Ca2ScPt4Ga3 in P-4m2 | r2SCAN | absorption cross section per unit volume of a small sphere in water from 400 to 700 nm 24 μm²/μm³ | absorption cross section per unit volume of a small sphere in water from 700 to 1350 nm 5.6 μm²/μm³
Pd3Se4 in R-3m | r2SCAN+rVV10 | absorption cross section per unit volume of a small sphere in water from 400 to 700 nm 19 μm²/μm³ | absorption cross section per unit volume of a small sphere in water from 700 to 1350 nm 3.0 μm²/μm³
Fe2AlSi in P4/mmm | r2SCAN | absorption cross section per unit volume of a small sphere in water from 400 to 700 nm 15 μm²/μm³ | absorption cross section per unit volume of a small sphere in water from 700 to 1350 nm 9.6 μm²/μm³
Y6ZnSe2S3 in C2/m | r2SCAN | absorption cross section per unit volume of a small sphere in water from 400 to 700 nm 33 μm²/μm³ | absorption cross section per unit volume of a small sphere in water from 700 to 1350 nm 8.8 μm²/μm³
SrRhCuZn in R3m | r2SCAN | absorption cross section per unit volume of a small sphere in water from 400 to 700 nm 21 μm²/μm³ | absorption cross section per unit volume of a small sphere in water from 700 to 1350 nm 7.3 μm²/μm³
Mg2RhPt in P4/mmm | r2SCAN | absorption cross section per unit volume of a small sphere in water from 400 to 700 nm 21 μm²/μm³ | absorption cross section per unit volume of a small sphere in water from 700 to 1350 nm 4.8 μm²/μm³
LaAuGa3 in Cmcm | r2SCAN | absorption cross section per unit volume of a small sphere in water from 400 to 700 nm 13 μm²/μm³ | absorption cross section per unit volume of a small sphere in water from 700 to 1350 nm 5.5 μm²/μm³
TaNbNi in Fddd | r2SCAN | absorption cross section per unit volume of a small sphere in water from 400 to 700 nm 13 μm²/μm³ | absorption cross section per unit volume of a small sphere in water from 700 to 1350 nm 3.8 μm²/μm³
Li4LaCu3F12 in Im-3 | r2SCAN+U | absorption cross section per unit volume of a small sphere in water from 400 to 700 nm 0.10 μm²/μm³ | absorption cross section per unit volume of a small sphere in water from 700 to 1350 nm 0.00 μm²/μm³
Sc6Pt5Sn in P2/m | r2SCAN | absorption cross section per unit volume of a small sphere in water from 400 to 700 nm 24 μm²/μm³ | absorption cross section per unit volume of a small sphere in water from 700 to 1350 nm 6.8 μm²/μm³
Sc4Rh2InGa in R-3m | r2SCAN | absorption cross section per unit volume of a small sphere in water from 400 to 700 nm 15 μm²/μm³ | absorption cross section per unit volume of a small sphere in water from 700 to 1350 nm 11 μm²/μm³
CaPt2Si4 in Pnma | r2SCAN | absorption cross section per unit volume of a small sphere in water from 400 to 700 nm 9.9 μm²/μm³ | absorption cross section per unit volume of a small sphere in water from 700 to 1350 nm 4.3 μm²/μm³
ZrRu3Ga2 in P4/mmm | r2SCAN | absorption cross section per unit volume of a small sphere in water from 400 to 700 nm 9.8 μm²/μm³ | absorption cross section per unit volume of a small sphere in water from 700 to 1350 nm 8.5 μm²/μm³
La2PS in Pmmn | r2SCAN+rVV10 | absorption cross section per unit volume of a small sphere in water from 400 to 700 nm 9.5 μm²/μm³ | absorption cross section per unit volume of a small sphere in water from 700 to 1350 nm 26 μm²/μm³
Sr2Ir3PdSb4 in P-4m2 | r2SCAN | absorption cross section per unit volume of a small sphere in water from 400 to 700 nm 27 μm²/μm³ | absorption cross section per unit volume of a small sphere in water from 700 to 1350 nm 6.7 μm²/μm³
NiPd4 in R-3m | r2SCAN | absorption cross section per unit volume of a small sphere in water from 400 to 700 nm 15 μm²/μm³ | absorption cross section per unit volume of a small sphere in water from 700 to 1350 nm 3.1 μm²/μm³